First-principles data

4H-silicon carbide, complex formed by N incorporated on the C sublattice and Si on the C site, 4H polytype, charge 0, spin 1/2, on the hexagonal site of C and the quasi-cubic site of C, about Cs symmetry, nucleus: Si with 2 C at 1.87 Å, 1 N at 1.91 Å and 1 Si at 2.17 Å, with the most spin
functional: r2SCAN on HSE06 geometries
remark: this charge is never the stable one; the isotropic part lacks core polarization
isotropic hyperfine constant a(²⁹Si): -118 MHz
anisotropic ²⁹Si hyperfine constant b (A∥ = a + 2b): -17.0 MHz